DFT results

Crystal & Symmetry & Functional & Mean E_vac for a set of vacancies [eV] \\
\hline
Y-Fe-Al compound YFe₃Al₂ & Cmmm & r2SCAN & 2.03 \\
CrB-type SrGe & - & r2SCAN & 1.20 \\
yttrium copper silicide (YCuSi₂) & Cmcm & r2SCAN & 0.48 \\
lanthanum copper germanide (LaCu₂Ge₂) & I4/mmm & r2SCAN & 1.63 \\
Fe-Al compound Fe₇Al₃ & C2/m & r2SCAN & 1.53 \\
praseodymium neodymium silicide (Pr₂NdSi₂) & P4/mbm & r2SCAN & 1.70 \\
C14 SrMg₂ & - & PBEsol & 1.09 \\
lanthanum promethium silicide (LaPm₂Si₄) & Immm & r2SCAN & 1.49 \\
calcium rhodium antimonide (Ca₂Rh₁₂Sb₇) & P6̄ & r2SCAN & 1.00 \\
Mn-Fe-Co compound MnFe₅Co₆ & Immm & r2SCAN & 2.14 \\
Sr2CuSi3 & Fmmm & r2SCAN & 2.07 \\
scandium rhodium silicide (ScRhSi₂) & Pnma & r2SCAN & 2.00 \\
Sr-Cu-Al compound Sr₂Cu₅Al₅ & Cmmm & r2SCAN & 1.35 \\
Y-Ni-Ga compound Y₂Ni₂Ga & Immm & r2SCAN & 1.56 \\
Nb-Mo compound Nb₅Mo & P4/mmm & r2SCAN & 2.82 \\
Mn-Co-Ga compound Mn₃Co₃Ga₂ & R3m & r2SCAN & 1.24 \\
cobalt aluminum silicide (Co₃Al₃Si) & R3̄m & r2SCAN & 1.05 \\
nickel silicide (NiSi₃) & P2₁/m & r2SCAN & 0.44 \\
Zr3VFe8 & P3m1 & r2SCAN & 1.89 \\
CrB-type YSi & Cmcm & r2SCAN & 2.14 \\
Fe-Ni-Zn compound FeNi₄Zn₃ & P4/mmm & r2SCAN & 1.18 \\
manganese aluminum silicide (MnAl₆Si₂) & P6̄2m & r2SCAN & 0.86 \\
NiAs-type MnSb & - & r2SCAN & 1.37 \\
B2 ZrRu & Pm-3m & r2SCAN & 2.15 \\
SrAcTl2 & Fm-3m & r2SCAN & 0.90 \\
Fe-Co-Al compound Fe₄CoAl₅ & P4/mmm & r2SCAN & 1.78 \\
dysprosium palladium germanide (DyPdGe) & Imm2 & r2SCAN & 1.74 \\
strontium manganese silicide (SrMnSi₂) & Cmcm & r2SCAN & 0.88 \\
LaZnGa & P63/mmc & r2SCAN & 1.64 \\
scandium silicide (Sc₅Si₃) & P6₃/mcm & r2SCAN & 2.07 \\
LuIr2 & Fd-3m & r2SCAN & 1.88 \\
titanium silicide (Ti₂Si) & I4/mcm & r2SCAN & 3.18 \\